DFT results

Q: What does rev-vdW-DF2 give for the reaction of adsorbed RuCl₄ with adsorbed B to give adsorbed RuCl₃ and adsorbed BCl on Ru(0001) pre-covered with 23.6 B atoms per nm² (surface cell area 1.02 nm²) (remark: this method missed its lab check on clean surfaces' barriers; the surface itself rearranges; a bond is so stretched that an adsorbate may be little more than its pieces; an adsorbed state may be short-lived; the layer has a lower arrangement that the search missed; the barrier may be far too high, as the path may not begin at the reactant's lowest pose; the search may have missed a lower arrangement of the layer; the barrier may be far too high, as the top wasn't joined to the reactant; the barrier may be too low, as DFT didn't follow the whole path; no saddle, as the path falls straight to the products)?
A: The proposed-path barrier height with the reactants adsorbed far apart as the zero of energy is 0.78 eV.

Q: What does HSE06-D3(BJ)//r²SCAN+rVV10 give for the reaction O-H* + Cu(acac)2 → O-Cu(acac)* + Hacac (first ligand exchange) on hydroxylated α-Al₂O₃ substrate, (0001) face, bridging OH site density 15.3 nm⁻² (1.37 nm² surface cell) (remark: not checked against measurements)?
A: The adsorption energy prior to reaction, negative for binding is -2.04 eV, the overall reaction energy, from separated reactants to separated products is 0.18 eV, the E_rxn at the most stable site found (separated products vs. separated reactants) is -0.20 eV, the pre-desorption reaction energy, from separated reactants to adsorbed products is -0.81 eV and the desorption energy E_des (gaseous product) is 0.99 eV.

Task: estimate the r²SCAN on r²SCAN+rVV10 geometries result for an O atom (in O4Ru; bonded to Ru, and to Si of the surface; one of 2 alike) of reacted RuO4 (turned into H2NO4Ru (with NH2 from the slab, on Si)) on NH₂-, OH- and NH-terminated amorphous Si₂N₂O (1.7, 3.4 and 3.4 per nm², respectively) (surface coverage 0.85 nm⁻²) (remark: one small patch, and a learned potential made the glass; the surface is metastable, as it has a lower form; other products may be lower).
Answer: difference between the highest and lowest initial-state O 1s shifts of like atoms 0.26 eV

Task: estimate the ωB97M-V/SMD//B3LYP-D4 with no outer waters result for [Sn(C₂H₃O₂)(OH)₃(H₂O)₂](aq) + C₂H₄O₂(aq) = [Sn(C₂H₃O₂)₂(OH)₂(H₂O)₂](aq) + H₂O (ligand, in any protonation state: acetate) (remark: not checked against measurements, and ωB97M-V/SMD's mean absolute error on binding constants is 9.3 log units).
Answer: log K at 25 °C 1.7 and standard reaction Gibbs energy at 25 °C -9.7 kJ/mol

Q: What does rev-vdW-DF2 give for the band of the skeletal bend at CH bonded to two C and Ru (mixed with the skeletal bend at Ru bonded to five C and two Si; bend of CH bonded to two C and Ru; the higher in wavenumber of 2 such; one mode per cell) at the reacting site after the step Si-H* + Ru(EtCp)(dmpd) → Si-Ru(EtCp)* + Hdmpd (dmpd = 2,4-dimethylpentadienyl) on Si(100)-(2×1) with the dangling bond of each dimer atom saturated by H (cell area 1.2 nm²) (remark: the product may have lower forms)?
A: The harmonic frequency is 804 cm^-1.

Q: What does r²SCAN+rVV10 give for a top Ba atom (originally bonded to 7 F) carrying 1 Cl (the surface has 1 F fewer) on BaF₂(111) (1.48 nm² surface cell)?
A: The atomic charge of Ba from Bader analysis is 1.70 e, the Δz(Ba), outward positive is 0.01 Å, the minimum Ba-surface bond length is 2.61 Å and the number of surface atoms still bonded to the Ba atom is 6.

Q: What does ωB97X-D3(BJ) give for the complex of RuH₂(O)F₂ with BH₂F formed when RuH(O)F₃ and BH₃ exchange ligands in the gas phase (spin singlet)?
A: The Ru–F distance (bond broken in the reaction) is 2.23 Å, the bond order (Mayer) of the Ru–F bond broken on going from reactants to products is 0.29, the B–H distance (bond broken in the reaction) is 2.82 Å, the bond order (Mayer) of the B–H bond broken on going from reactants to products is 0.00, the d(Ru–H) for the bond formed by the reaction is 1.56 Å and the Mayer bond order for the ruthenium–hydrogen bond established in the course of the reaction is 0.90.

Task: estimate the HISS result for a substitutional P impurity at the Si site paired with O at an interstitial site in β-Si₃N₄ (M_tot = 1 μ_B at q = -2, M_tot = 0 μ_B at q = -3, metastable state at q = -2) (remark: it has rearranged away from the named sites; one charge is never the lowest (negative U); such values missed their lab check).
Answer: vertical transition energy for radiative electron capture, initial charge state -2 1.34 eV, vertical photoionization energy for electron emission from charge state -3 4.12 eV, vertical emission energy for radiative hole capture at charge state -3 2.51 eV and vertical photoionisation energy for hole release from charge state -2 5.29 eV

Q: What does HSE06 give for a substitutional Al impurity at the Ge site paired with H at an interstitial site in alpha-quartz GeO₂ (#152) (charge +1, spin 1/2, about C1 symmetry, nucleus: Ge with 4 O at 1.73 to 1.74 Å, 3.56 Å from the atom with the most spin) (remark: HSE06, which gave the structure, may spread the hole too far; the isotropic part lacks core polarization)?
A: The a_iso(⁷³Ge) is 1.04 MHz and the ⁷³Ge axial hyperfine parameter b (defined by A∥ = a + 2b) is -0.05 MHz.

Q: What does r2SCAN give for cleavage through a sheet of Sn on Cu sites in the (111) plane of Cu (Fm-3m) (18.09 Sn per nm² or 1 per primitive cell of the plane, neutral cell, cut between atomic planes 2.06 Å apart)?
A: The unrelaxed separation energy at an opening displacement of 0.25 Å is 0.104 J/m^2, the unrelaxed separation energy at an opening displacement of 0.45 Å is 0.241 J/m^2, the unrelaxed separation energy at an opening displacement of 0.49 Å is 0.270 J/m^2, the unrelaxed separation energy at an opening displacement of 0.65 Å is 0.386 J/m^2, the unrelaxed separation energy at an opening displacement of 0.9 Å is 0.555 J/m^2 and the unrelaxed separation energy at an opening displacement of 1.4 Å is 0.824 J/m^2.

Q: What does r²SCAN+rVV10 give for an MFM capacitor at V = 0 (film: Pca21 Hf₀.₅Zr₀.₅O₂ (001), both electrodes: TiN (111) with Ti termination) (8 cation planes thick, ordered alloy, rock-salt TiN strained to fit the film, abrupt single-domain model, polarization counted from cubic fluorite, with La in place of all the outermost cations and 1/2 O removed for each outermost cation at its top interface, polarized toward the top interface, at the interface that the polarization points away from) (remark: not checked against measurements)?
A: The number of contacts per unit area between film Hf and electrode Ti atoms is 13.9 per nm², the d_min(Hf_film–Ti_electrode) is 2.94 Å and the average Hf(film)–Ti(electrode) contact distance is 3.46 Å.

Q: What does r²SCAN+rVV10 give for the ligand transfer F* + GeCl4 → Cl* + GeFCl3, which hands Cl to a top Ga atom (originally bonded to 5 F) on GaF₃(011̄2) (5-fold-coordinated site) (2.01 nm² surface cell) (remark: not checked against measurements)?
A: The pre-reaction adsorption energy, negative for a bound state is -0.81 eV and the energy of the adsorbed product state with respect to the separated reactants is -0.83 eV.

Q: What does HSE06 give for O_i point defect near the interface of a-Al₂O₃ on a-InGaZnO₄ (interface 2, 0.5 Å into a-InGaZnO₄, charge +2: bonded to 1 O + 1 Zn, charge -2: bonded to 1 Al + 2 In + 1 Zn) (remark: one site in one model; a metastable level; includes a wider rearrangement of the stack; not converged with the cell's size; its depth differs with its charge; this method missed its lab check)?
A: The Fermi level above the amorphous InGaZnO₄ VBM at which charge states -1 and -2 have equal formation energy is 1.11 eV, the thermodynamic transition level (-1/-2), energy below the conduction band minimum of amorphous InGaZnO₄ is 1.52 eV, the Fermi level above the amorphous Al₂O₃ VBM at which charge states -1 and -2 have equal formation energy is 0.98 eV and the thermodynamic transition level (-1/-2), energy below the conduction band minimum of amorphous Al₂O₃ is 4.46 eV.

Task: estimate the RPBE on rescaled r²SCAN geometries result for cleavage along the (210) plane of ZrN (#225) (stepped cut, 4.59 × 10.25 Å cell) (remark: not checked against measurements).
Answer: ideal work of separation to form two relaxed surfaces in the most favorable configuration found with r2SCAN 3.33 J/m^2

Task: estimate the r²SCAN+rVV10 result for a short-circuited Cu(111)/wurtzite ZnO(0001)/Cu(111) capacitor (monodomain ferroelectric 8 cation layers thick, fcc Cu constrained to its in-plane lattice, abrupt interfaces) (remark: not checked against measurements).
Answer: minimum principal strain of the electrode matched to the film (tensile positive) -3.3 % and higher principal epitaxial strain of the electrode on the film (tensile positive) -3.3 %

Task: estimate the rev-vdW-DF2 result for solid Cr(C14H24N)2 (C14H24N has SMILES Cc1c(C(C)(C)C)[n-]c(C(C)(C)C)c1C) (molecular crystal, space group P21/c, 4 formula units per primitive cell) (remark: this method missed its lab check on differences between like compounds; this functional's sublimation energies depend on the pseudopotentials).
Answer: electronic sublimation energy (no vibrational corrections) 132.5 kJ/mol, latent heat of sublimation at 298 K, estimated by subtracting 2RT from the static energy 127.6 kJ/mol, E_coh (relative to isolated molecules at the in-crystal geometry) 139.5 kJ/mol and conformational energy change from the in-crystal to the relaxed gas-phase geometry -7.0 kJ/mol

Task: estimate the PBEsol + harmonic transition-state theory on rescaled r²SCAN geometries and vibrations result for Sᵢ diffusion in Ni₂Si (#62) (parallel to [010], where diffusion is fastest) (remark: not checked against measurements; the small cell strains the interstitial, raising its energy; the small cell strains the saddle, raising its energy; an unconverged hop may be higher; most of the impurity would be trapped at vacancies, so a measured diffusivity would be lower).
Answer: log₁₀[D(100 °C)/(m² s⁻¹)] -9.2, log₁₀[D(400 °C)/(m² s⁻¹)] -8.3, log₁₀[D(800 °C)/(m² s⁻¹)] -7.9, apparent activation energy of the diffusion coefficient at 400 °C 0.16 eV and log10 of the diffusion pre-exponential factor D0 (m²/s) at 400 °C -7.1

Task: estimate the RPBE on r²SCAN geometries result for a substitutional Sc impurity at the Cu site in CuAl₂ (#140) (element-rich limits at μi = μi(pure element) or where a vacancy formation energy reaches zero, other compounds neglected) (remark: not checked against measurements).
Answer: Sc impurity formation energy in the Cu-rich limit, referenced to bulk Sc 1.33 eV and Sc impurity formation energy in the Al-rich limit, referenced to bulk Sc 0.88 eV

Q: What does LAK on r²SCAN+rVV10 geometries give for vanadium-doped 2H-WS₂ (P63/mmc) at a doping level of 5.7×10²⁰ atoms/cm³ (3.12% W-site substitution) (layered bulk, periodic dopants (q = 0), undoped r2SCAN+rVV10 cell, w/o SOC) (remark: not checked against measurements)?
A: The centre of the V d level in the conduction band measured from the top of the valence band is 1.76 eV, the lower edge of the V d level in the conduction band relative to the VBM is 1.56 eV, the top of the V d states in the conduction band, measured from the valence band maximum is 1.90 eV, the proportion of states occupied in the conduction-band V d level is 0.0 % and the V character of the V d level in the conduction band is 30 %.

Q: What does r2SCAN give for cleavage along the (100) plane of BaZrO₃ (#221) (cubic perovskite, interplanar spacing 2.10 Å at the cleavage plane, asymmetric termination with Zr+O on one face and Ba+O on the other)?
A: The unrelaxed separation energy at an opening displacement of 1.4 Å is 1.907 J/m^2, the unrelaxed separation energy at an opening displacement of 1.9 Å is 2.217 J/m^2, the unrelaxed separation energy at an opening displacement of 2.6 Å is 2.417 J/m^2 and the unrelaxed separation energy at an opening displacement of 3.6 Å is 2.507 J/m^2.

Task: estimate the LAK on r²SCAN geometries result for an O atom (bonded to 4 In; 2.75 Å from the defect) at an O vacancy (charge +2; the missing O was bonded to 2 In and 2 Zn; nearest metals Zn at 2.3 Å, Zn at 2.4 Å, In at 2.5 Å, In at 2.6 Å and Zn at 2.9 Å) in amorphous In-Zn-O with In:Zn = 1:3 (remark: such values missed their lab check; a learned potential made the glass).
Answer: nuclear quadrupole coupling constant C_Q of ¹⁷O 2.26 MHz

Task: estimate the HISS + one-dimensional multiphonon theory with HSE06 coupling result for O on Sb's site in zinc-blende GaSb (F-43m) (net spin 0 μB at charge +1 and 1 μB at charge 0) (remark: one charge is never the lowest (negative U); from an extrapolated curve; such values missed their lab check badly, and real capture can be far faster).
Answer: direct nonradiative multiphonon hole capture cross section at T = 300 K, initial charge state 0 1.2e-15 cm²

Task: estimate the RPBE + harmonic transition-state theory on rescaled r²SCAN geometries and vibrations result for Brᵢ diffusion in TiAl (#123) (slowest axis, ∥ (001) plane) (remark: not checked against measurements; run without spin, though r2SCAN would give the crystal moments; most of the impurity would be trapped at vacancies, so a measured diffusivity would be lower).
Answer: log₁₀[D(100 °C)/(m² s⁻¹)] -27.9, log₁₀[D(400 °C)/(m² s⁻¹)] -18.2, log₁₀[D(800 °C)/(m² s⁻¹)] -13.6, apparent activation energy of the diffusion coefficient at 400 °C 1.62 eV and log10 of the diffusion pre-exponential factor D0 (m²/s) at 400 °C -6.0

Q: What does LC-ωPBE-D3(BJ)/SMD//B3LYP-D4 give for the aqueous-phase hydrolysis of the Si-O linkage by H₃O⁺ in the Si(OSiH₃)₂(OH)-OH cluster representing SiO₂ (extra explicit waters: 3, etchant: 1 M, mechanism: associative) (remark: this method missed its lab check; probably too high, as the hydronium must stay beside the bond)?
A: The complexation free energy at 25 °C (reactant complex minus separated reactants) is 36.8 kJ/mol, the Gibbs free energy change at 25 °C from the separated reactants to transition state 1 (Si-O bond-forming step) is 72.5 kJ/mol, the Gibbs free energy of the intermediate (adduct) relative to the separated reactants at 25 °C is 65.3 kJ/mol, the ΔG of TS2 vs. separated reactants (Si–O cleavage, 25 °C) is 69.8 kJ/mol and the ΔGPC relative to isolated reactants (T = 25 °C) is 36.2 kJ/mol.

Task: estimate the r²SCAN-D4/SMD//B3LYP-D4 result for H₃PO₄-promoted Si–O bond cleavage by water in the gallium silicate cluster Si(OH)₃-OGa(OH)₂(H₂O) in aqueous solution (extra explicit waters: 3, etchant: 1 M, mechanism: associative) (remark: this method missed its lab check; B3LYP-D4 and ωB97M-V disagree, so the saddle may be misplaced; the metal has fewer neighbors than in many solids, so may react far more easily than its film; the metal may hold too few waters; forms with a further bridge, which can be much lower, were left out).
Answer: Gibbs free energy barrier at 25 °C (largest rise from the reactants or any preceding minimum) 62.9 kJ/mol and common logarithm of the transition-state theory (TST) rate per bond per second in 1 molar etchant at 25 °C 1.8

Q: What does harmonic transition-state theory on optB88-vdW//rev-vdW-DF2 give for the surface reaction HCOOH(ads) → HCO(ads) + OH(ads) on CH₂CHCH₂-covered Rh(211) (2.8 CH₂CHCH₂ per nm²) (surface cell area 1.07 nm²) (remark: the same calculation in rev-vdW-DF2 missed its lab check on clean surfaces' barriers; an adsorbed state may be short-lived; the layer rearranges into a higher form than its reference, and a lower one may exist)?
A: The 300 °C reverse rate constant per site at unit coverages, log10(k/s⁻¹) is 5.0.

Task: estimate the rev-vdW-DF2//r²SCAN+rVV10 result for the reaction As4(g) → As4* (adsorption of a growth species) on clean AlAs(001)-c(4×4)β (1.28 nm² cell) (remark: not checked against measurements).
Answer: adsorption energy, negative when bound -0.53 eV

Task: estimate the HSE06 on r²SCAN geometries result for a Zn atom (bonded to 5 O at 1.94 to 2.40 Å) in amorphous Ga-Zn-O with Ga:Zn = 1:2 (quenched structure 3, no defects) (remark: such values missed their lab check; a learned potential made the glass).
Answer: ⁶⁷Zn NQCC (C_Q) -23.2 MHz

Q: What does r²SCAN+rVV10 give for an N atom (in C12H30N4W; bonded to 2 C and W) of reacted W(NtBu)2(NMe2)2 (split into C10H24N3W (on N and Ta) and C2H6N (on Ta)) on bare cubic TaN(100), distorted (coverage 0.65 per nm²) (remark: the thin slab distorts; the surface is metastable, as it has a lower form; other products may be lower)?
A: The N–C bond length is 1.45 Å, the N–W bond length is 1.98 Å and the z − z(top heavy atom of the adsorbate-free surface) is 3.0 Å.

Q: What does detailed balance with unit sticking on r²SCAN+rVV10//rev-vdW-DF2 give for SiI₃OCH(CH₂N(CH₃)₂)(CH₃) on NiSi(010) with an Ni/Si-terminated surface, indexed with b < a < c (remark: the same calculation in rev-vdW-DF2 missed its lab check on binding energies; the surface itself rearranges)?
A: The log10 k_des (s⁻¹) at 200 °C is -1.1, the log10 k_des (s⁻¹) at 300 °C is 2.5 and the log10 k_des (s⁻¹) at 400 °C is 5.0.

Task: estimate the HSE06 ΔSCF on r²SCAN+rVV10 geometries result for a surface Zn atom (bonded to 3 O, and to O of the adsorbate; 1.3 Å below the adsorbate-free surface's top heavy atom; one of 2 alike) beside intact adsorbed CO2 on hydroxylated wz-ZnO(0001) (5.6 μ-OH nm⁻²) (surface coverage 0.92 nm⁻²) (remark: the slab has an unscreened polarization field; the slab's own field lowers the top's lines by roughly 0.2 eV against the substrate's; a bond of the surface opens).
Answer: Zn 2p3/2 relative binding energy (substrate line set to zero) 0.17 eV

Q: What does RPBE + harmonic transition-state theory on rescaled rev-vdW-DF2 geometries and vibrations give for inward diffusion of H at the Si/Ti-terminated TiSi(210) surface (axes b < c < a, 1.0 H atoms/nm², from its most stable site up to 2.15 Å deep to that 2.15 to 4.3 Å deep, no tunneling) (remark: not checked against measurements)?
A: The log10 k (k in s⁻¹) at 200 °C is 3.9, the log10 k (k in s⁻¹) at 300 °C is 5.5 and the log10 k (k in s⁻¹) at 400 °C is 6.7.